Simulation summary

* hydroxylated monoclinic ZrO2(-111), with 4.5 bridging OH per nm², O atom (in C5H6OZr; bonded to H and Zr, and to Zr of the surface) of the adsorbed product of the step (O)2Zr(C5H5)(NMe2)* + H2O → (O)2Zr(C5H5)(OH)* + HNMe2 (earlier: ZrCp(NMe2)3 binds at O-H and loses NMe2 as HNMe2, then the grafted group loses NMe2 as HNMe2 to another O-H), coverage 0.75 per nm²: r2SCAN on r2SCAN+rVV10 geometries (remark: the product may have lower forms) Bader atomic charge q(O) in the electronic ground state -1.32 e, q_Bader(O) with the core hole (hole charge included) -0.84 e, core-hole-induced increase in the adsorbate's Bader electron count (overestimates CT) 0.25
* zinc-blende GaSb (F-43m), interstitial H: DD-RSH-CAM shortest H–Sb bond length, q = +1 1.78 Å, shortest H–Ga bond length, q = -1 1.65 Å
* *CH3CNHC → *CH3CNC + *H over Ru(0001): rev-vdW-DF2 (remark: not checked against measurements) reaction energy for separately adsorbed reactants and products -0.15 eV
* amorphous oxide with a metal composition of In:Ga:Zn = 5:1:6, Ga atom (neighbours O at 1.82, 1.82 and 1.82 Å; H at 1.66 Å; nearest metal Zn at 3.10 Å; 1.66 Å from the defect) at an O vacancy holding two H (charge 0; as two H on metals; the missing O was bonded to 2 In and 1 Ga; nearest metals Ga at 1.8 Å, In at 2.1 Å, Zn at 3.0 Å, In at 3.2 Å and Zn at 3.4 Å): HSE06 on r2SCAN geometries (remark: such values missed their lab check; a learned potential made the glass; includes a lasting rearrangement of the glass; the sign means little, as η is near 1) ⁷¹Ga NMR quadrupolar coupling parameter C_Q 14.8 MHz, ηQ 0.93
* wurtzite-type AlN(0001) capacitor with Ti-terminated TiN(111) electrodes at zero bias, 12 cation planes thick, rock-salt TiN strained to fit the film, abrupt single-domain model, at the interface that the polarization points away from: r2SCAN+rVV10 (remark: not checked against measurements) density of atomic contacts across the interface between film-side N and electrode-side Ti 12.0 per nm², closest N(film)···Ti(electrode) contact 2.04 Å, avg. contact length, film N to electrode Ti 2.04 Å, density of atomic contacts across the interface between film-side Al and electrode-side Ti 36.0 per nm², closest Al(film)···Ti(electrode) contact 3.17 Å, avg. contact length, film Al to electrode Ti 3.17 Å
* gaseous BH3, name: borane: r2SCAN-D4//ωB97X-D3(BJ) (remark: this method's mean absolute error is over its lab check's limit) ionization energy without geometry relaxation 12.94 eV
* Rh(CH2CHCH)* dissociation to Rh* + CH2CHCH* over Al/Rh-terminated RhAl(110): harmonic transition-state theory on RPBE//rev-vdW-DF2 log10 of the rate constant of the forward reaction in s⁻¹ at 200 °C 4.0, log10 of the rate constant of the forward reaction in s⁻¹ at 300 °C 5.6, log10 of the rate constant of the forward reaction in s⁻¹ at 400 °C 6.8, log10 of the reverse reaction rate per site in s⁻¹ at unit coverages and 300 °C 10.7
* gas-phase dissociative electron attachment e⁻ + SiF2(OMe) → SiF(OMe)⁻ + F: PBE0-D3(BJ)//ωB97X-D3(BJ) (remark: not checked against measurements) thermodynamic energy threshold E_thr at 0 K 4.37 eV
* t-ZrO2 (space group P42/nmc) co-doped with 6.25% Y and 3.12% Ti on cation sites plus 1.56% compensating V_O per O site, no applied stress, one SQS realization with cell contents Zr29Y2TiO63: DFT-r2SCAN (remark: not checked against measurements) ε∞ (mean) 5.03
* pristine Mo(110), reaction MoO2Cl2 → MoO2Cl* + Cl* at a full inhibitor layer of isopropanol (bound by iPrOH → C3H7O* + ½ H2; 3.9 per nm²), 10 Pa gas pressure, 1.54 nm² cell: transition-state theory on optB88-vdW//r2SCAN+rVV10 (remark: not checked against measurements; an upper limit; the inhibitors move aside, over an unknown barrier; with estimated vibrations) log10 of net reaction events per site per second at 250 °C, disregarding competing reactions 4.2, log10 of net reaction events per site per second at 400 °C, disregarding competing reactions 4.2, log10 of net reaction events per site per second at 550 °C, disregarding competing reactions 4.1
* polar orthorhombic (Pca21) HfO2 with Mg on 3.12% of the cation sites and compensating vacancies on 1.56% of the O sites, (001) film at 0% biaxial strain, one quasi-random Hf31MgO63 cell: DFT (LDA) (remark: not checked against measurements) ⟨ε^S⟩, static relative permittivity 20.9, through-thickness static dielectric constant at fixed strain 21.3, ε∞ (mean) 5.08, static dielectric constant for E ∥ a (long axis), clamped cell 18.7, static dielectric tensor component ε22 at constant strain 22.7, εc at fixed strain (static, polar axis) 21.3
* gas-phase reaction cyclo[CH(SiCl3)CHCHCHCH] → cyclo[C(SiCl2)CHCHCHCH] + HCl: RPBE//PBE0-D3(BJ) (remark: the same calculation in ωB97M-V missed its lab check on main-group barriers) enthalpy of activation at 298 K for a single step 251.1 kJ mol⁻¹